First-principles data

Crystal; Symmetry; System; Functional; Remark; Result
monoclinic hafnium oxide; -; Ba_Hf-Ti_Hf associate, charge -1, spin 1/2, about C1 symmetry, nucleus: O with 1 O at 2.04 Å and 3 Hf at 2.11 to 2.23 Å, with the most spin; PBEsol on HSE06 geometries; this charge is never the stable one; "isotropic ¹⁷O hyperfine coupling a -50.2 MHz; axial ¹⁷O hyperfine coupling b (A∥ = a + 2b) -82.2 MHz; quadrupole coupling eQVzz/h of ¹⁷O -6.74 MHz; net spin on the atom (in its Voronoi cell) 0.511 electrons"
alpha-alumina; R-3c, rhombohedral; Ge_Al-Si_Al associate, charge -1, spin 1/2, about C3 symmetry, nucleus: O with 3 Al at 1.80 to 1.87 Å and 1 Ge at 2.04 Å, 2.04 Å from the atom with the most spin, mean of 3 alike; r2SCAN on HSE06 geometries; "this charge is never the stable one; in a test radical the isotropic part was over 25% off the all-electron value"; "isotropic ¹⁷O hyperfine coupling a 5.63 MHz; axial ¹⁷O hyperfine coupling b (A∥ = a + 2b) -3.74 MHz"
monoclinic zirconia; P2_1/c, monoclinic; La_Zr-N_O associate, charge -1, spin 1/2, on the O site with 4 Zr at a mean 2.21 Å, about C1 symmetry, nucleus: O with 2 Zr at 1.98 to 2.07 Å and 1 La at 2.24 Å, 4.49 Å from the atom with the most spin; DD-PBE0 on HSE06 geometries; this charge is never the stable one; "isotropic ¹⁷O hyperfine coupling a -8.16 MHz; axial ¹⁷O hyperfine coupling b (A∥ = a + 2b) -2.95 MHz; quadrupole coupling eQVzz/h of ¹⁷O 1.35 MHz; net spin on the atom (in its Voronoi cell) 0.017 electrons"
alpha-quartz germanium dioxide; -; Hf_Ge-H_i associate, charge 0, spin 1/2, about C1 symmetry, nucleus: O with 1 H at 0.98 Å, 1 Hf at 2.02 Å and 1 Ge at 2.18 Å, 2.18 Å from the atom with the most spin; r2SCAN on HSE06 geometries; "this charge is never the stable one; in a test radical the isotropic part was over 25% off the all-electron value"; "isotropic ¹⁷O hyperfine coupling a -152 MHz; axial ¹⁷O hyperfine coupling b (A∥ = a + 2b) -24.9 MHz"
HZO (HfZrO4); Pc, monoclinic; S_O defect, polar orthorhombic phase, Hf and Zr in alternate (001) planes, charge +3, spin 1/2, on the O site with 2 Hf and 1 Zr at a mean 2.11 Å, about C1 symmetry, nucleus: O with 2 Hf at 2.11 to 2.43 Å and 2 Zr at 2.24 to 2.27 Å, 2.54 Å from the atom with the most spin; HSE06; this charge is never the stable one; "isotropic ¹⁷O hyperfine coupling a -8.16 MHz; axial ¹⁷O hyperfine coupling b (A∥ = a + 2b) -4.10 MHz; quadrupole coupling eQVzz/h of ¹⁷O -1.14 MHz; field-gradient asymmetry η 0.62; net spin on the atom (in its Voronoi cell) 0.023 electrons; net s spin on the atom (in its PAW sphere) 0.001 electrons"
cubic magnesium oxide (MgO); Fm-3m, cubic; B_Mg-Ti_Mg associate, charge +1, spin 1, about C1 symmetry, nucleus: O with 5 Mg at 2.08 to 2.12 Å and 1 Ti at 2.18 Å, 2.18 Å from the atom with the most spin; DD-PBE0 on HSE06 geometries; -; "isotropic ¹⁷O hyperfine coupling a 0.18 MHz; axial ¹⁷O hyperfine coupling b (A∥ = a + 2b) -2.35 MHz; quadrupole coupling eQVzz/h of ¹⁷O 0.53 MHz; net spin on the atom (in its Voronoi cell) 0.039 electrons"
beta-Ga2O3; C2/m; Fe on Ga's site next to Li on Ga's site, charge +1, spin 3, on the Ga site with 4 O at a mean 1.84 Å and the Ga site with 6 O at a mean 2.00 Å, about C1 symmetry, nucleus: O with 2 Ga at 1.82 to 1.96 Å and 1 Fe at 1.97 Å, 1.97 Å from the atom with the most spin; PBEsol on HSE06 geometries; not a gapped ground state in this method; "isotropic ¹⁷O hyperfine coupling a -12.5 MHz; axial ¹⁷O hyperfine coupling b (A∥ = a + 2b) -1.61 MHz; quadrupole coupling eQVzz/h of ¹⁷O 4.25 MHz; net spin on the atom (in its Voronoi cell) 0.187 electrons"